## a free-standing (101) film of 7 cation layers cut from monoclinic (P21/c) HfO2, bare
r²SCAN+rVV10 results
remark: not checked against measurements
average bond length in cation layer 1 from the surface (averaged over both surfaces): 2.022 Å
average bond length in cation layer 2 from the surface (averaged over both surfaces): 2.105 Å
average bond length in cation layer 3 from the surface (averaged over both surfaces): 2.122 Å
average bond length in cation layer 4 from the surface (averaged over both surfaces): 2.123 Å

## free-standing (111) slab of polar orthorhombic (Pca21) Hf<sub>0.5</sub>Zr<sub>0.5</sub>O<sub>2</sub> with 5 cation layers, polar direction c, Hf/Zr/Hf/Zr plane sequence, per 45 Å² cell the positive face gains 1 F⁻ and the negative face has as many O replaced with F
r²SCAN+rVV10 results
remark: not checked against measurements
average bond distance in metal layer 1 counting from the positively polarised surface: 2.123 Å
average bond distance in metal layer 2 counting from the positively polarised surface: 2.139 Å
average bond distance in metal layer 3 counting from the positively polarised surface: 2.140 Å
average bond distance in metal layer 4 counting from the positively polarised surface: 2.139 Å
average bond distance in metal layer 5 counting from the positively polarised surface: 2.115 Å

## free-standing (011) slab of polar orthorhombic (Pca21) ZrO<sub>2</sub> with 8 cation layers, c as polar axis, positive polar surface decorated with Cl⁻ and negative one with H⁺, areal density 1 per 38 Å² each
r²SCAN+rVV10 results
remark: not checked against measurements
average bond distance in metal layer 1 counting from the positively polarised surface: 2.140 Å
average bond distance in metal layer 2 counting from the positively polarised surface: 2.142 Å
average bond distance in metal layer 3 counting from the positively polarised surface: 2.151 Å
average bond distance in metal layer 4 counting from the positively polarised surface: 2.149 Å
average bond distance in metal layer 5 counting from the positively polarised surface: 2.147 Å
average bond distance in metal layer 6 counting from the positively polarised surface: 2.146 Å